DFT results

r2SCAN+U gives Mo3FeLiRb2O12 (Pnma, No. 62) a computed VBM–CBM gap of 2.98 eV.
HSE06 predicts that Rb3I2Cl (P-3m1, No. 164) has a computed VBM–CBM gap of 4.90 eV.
HSE06 gives SnAg2F8 (C2/m, No. 12) a computed VBM–CBM gap of 2.59 eV.
r2SCAN gives KCm2F8 (C2/m) a computed VBM–CBM gap of 0.00 eV.
HSE06 predicts that CrBi2Se4 (C2/m, No. 12) has a computed VBM–CBM gap of 0.45 eV.
HSE06 predicts that Ba3Sb2P (P-62m, No. 189) has a computed VBM–CBM gap of 0.81 eV.
HSE06 gives In3Sc2YTe6 (C2/m, No. 12) a computed VBM–CBM gap of 0.00 eV.
HSE06 predicts that BiAg5F8 (I-4, No. 82) has a computed VBM–CBM gap of 3.41 eV.
HSE06 predicts that C10H10FeN4O10 (P-1, No. 2) has a computed VBM–CBM gap of 2.43 eV.
HSE06 gives MnSb2Te4 (C2/m) a computed VBM–CBM gap of 0.99 eV.
HSE06 gives TiMnTlS3 (Cmcm, No. 63) a computed VBM–CBM gap of 1.19 eV.
HSE06 gives Rb3LiMn2Cl9 (P-3m1) a computed VBM–CBM gap of 0.00 eV.